Simulation summary

Task: estimate the r2SCAN+rVV10 result for a surface Si atom (bonded to 4 Ti and 2 Si, and to 2 C and Co of the adsorbate; level with the adsorbate-free surface's top heavy atom) beside intact adsorbed dicobalt hexacarbonyl tert-butylacetylene on clean (001)-oriented C54 TiSi2 surface (at a coverage of 0.64/nm²) (remark: the thin slab distorts; the surface is metastable, as it has a lower form; partly dissociated, with a bond stretched by over 18%).
Answer: silicon–cobalt bond distance to the adsorbate 2.35 Å